formula	system	theory	remark	result
gas-phase electron-impact dissociative ionization e + InCl(NH2)2 → InCl(NH2)⁺ + NH2 + 2e	-	r²SCAN-D4//ωB97X-D3(BJ)	not checked against measurements	thermochemical threshold energy at 0 K 10.27 eV
gaseous CH3N(CH3)SiH2OSiH2OSiH2OSiH2OH	-	ωB97X-D3(BJ)	-	dipole moment 2.85 D
the gas-phase silylation Ru(EtCp)(dmpd) + SiH4 → Ru(EtCp)(SiH3) + Hdmpd	Hdmpd: 2,4-dimethyl-1,3-pentadiene, dmpd: 2,4-dimethylpentadienyl	ωB97X-D3(BJ)	-	activation entropy at 298 K and 1 bar (from separated reactants, singlet path) -149.2 J/(mol K); zero-point contribution to the activation enthalpy (from separated reactants, singlet path) 3.6 kJ/mol
elementary step SiHBr* + * → SiBr* + H* on W(110)	-	RPBE//rev-vdW-DF2	not checked against measurements	reaction energy (each species adsorbed separately) -0.50 eV
Si substituting for one Al atom in the first atomic layer of Al-terminated γ-TiAl(110)	indexing convention: 4 atoms per unit cell	BEEF-vdW on rescaled rev-vdW-DF2 geometries	the same calculation in rev-vdW-DF2 missed its lab check on pure metals	substitution energy (Si taken from solid Si, Al returned to solid Al) -0.40 eV; segregation energy (from the like site 5.5 Å deep, negative if this site is favored) -0.08 eV
α-cristobalite SiO2(101) with 4.9 single silanols per nm²	O atom (in Cl3H3HfO4Ta; bonded to H and Ta) of the adsorbed product of the step Ta-O-H* + HfCl4 → Ta-O-HfCl3* + HCl (earlier: TaCl5 binds at O-H and loses Cl as HCl, then H2O replaces the grafted group's Cl with OH, releasing HCl (four times)), coverage 0.61 per nm²	HSE06 ΔSCF on r²SCAN+rVV10 geometries	not checked against measurements; the product may have lower forms	core-level O 1s binding-energy shift (relative to O bonded to 2 H in gaseous H2O) -1.35 eV
thermal ALD of Al3Ti on Al-terminated Al3Ti(110) from Ti(CH3)2Cp2, then Al(CH3)3	doses: 10 Pa for 2 s then 100 Pa for 10 s, with 5 s purges	a mean-field microkinetic model on optB88-vdW//rev-vdW-DF2 (worse than guessing on published processes)	this model missed its lab check; the model has no sink for the precursor's carbon, so any that stays limits growth; saturation is unsure, as dense layers rebuild the surface; no growth of Al3Ti, with solid TiC favoured; that may be false, as this functional puts deposition too far uphill	net Al growth per cycle (100 °C) 0.00 atoms/nm²; net Ti growth per cycle (100 °C) 0.00 atoms/nm²
bare NiSi(010), in the setting Pnma, whose b is the shortest axis	RuO4 adsorbed, 1.13 nm² cell	transition-state theory on optB88-vdW//r²SCAN+rVV10	not checked against measurements; the adsorbed molecule has a nearly broken bond; the slab has a lower form	Arrhenius activation energy of molecular desorption (250 °C) 6.76 eV; log10 of the rate constant of molecular desorption in s⁻¹ (150 °C) -62.8; log10 of the rate constant of molecular desorption in s⁻¹ (250 °C) -47.4; log10 of the rate constant of molecular desorption in s⁻¹ (350 °C) -37.0; log10 of the rate constant of molecular desorption in s⁻¹ (450 °C) -29.5
F on O's site in amorphous In-Ga-Zn oxide (In:Ga:Zn = 1:4:1)	at an O site originally bonded to Ga at 1.90 Å, Ga at 1.90 Å, Ga at 1.92 Å, Fermi level at the conduction band minimum, against ½F2 and ½O2	HISS	a learned potential made the glass; not checked against measurements; one site in one model; may include the glass's own relaxation; includes a lasting rearrangement of the glass	formation energy (charge -1) 0.09 eV
amorphous HfSiO4	reaction Si-O + H2 → Si-H + H-O of one molecule with one Si-O bond, at one 1.61 Å bond picked as typical, with the attacked Si bonded to 4 O, and the leaving O to 2 Si at an angle of 136° to the bond	PBE0-D3(BJ) on r²SCAN+rVV10 geometries	a learned potential made the glass; the highest of 2 saddles; the attacked bond doesn't fully break; a higher saddle may lie on the way	calculated gap of the cell at Γ (at the transition state) 6.39 eV
conversion of the ring species cyclo[C(CHCH2)CHCHCHCH]* to cyclo[C(CHCH)CHCHCHCH]* with release of H* onto Mo(110)	-	optB88-vdW//rev-vdW-DF2	the same calculation in rev-vdW-DF2 missed its lab check	activation barrier from the adsorbed reactant 0.79 eV
In-Ga-Zn oxide (amorphous, 1:1:2 metal atomic ratio)	Ga atom (neighbours O at 1.81, 1.83 and 1.84 Å; nearest metal Ga at 3.16 Å; 1.81 Å from the defect) with the most spin in its sphere at an O vacancy (charge +1; the missing O was bonded to 1 Ga and 3 Zn; nearest metals Ga at 1.8 Å, Zn at 2.1 Å, Zn at 2.2 Å, Zn at 2.2 Å and In at 2.9 Å)	LAK on r²SCAN geometries	not checked against measurements; a learned potential made the glass; it may ionize in a larger cell; the isotropic part lacks core polarization; this form is never the stable one in HSE06	isotropic ⁶⁹Ga hyperfine coupling 959 MHz; principal ⁶⁹Ga hyperfine value (smallest in size) 909 MHz; principal ⁶⁹Ga hyperfine value (middle in size) 913 MHz; principal ⁶⁹Ga hyperfine value (largest in size) 1054 MHz